Computed values

MgNiGa4O8 (space group R3m, rhombohedral) by r2SCAN+U → hole eff. mass (ab plane) 6.4 m0, hole effective mass along the c axis 40 m0